First-principles data

HfSnTe2S2 (P2/m, no. 10)
functional: LAK
remark: doubtful: it includes the strain energy of another functional's geometry
formation energy referenced to the P2/m phases of HfSnS<sub>4</sub> and HfSnTe<sub>4</sub>: -19.07 meV per atom